Simulation summary

[DFT-r2SCAN] LiAlP2S6 [P312]: cell volume per atom = 20.1 Å³/atom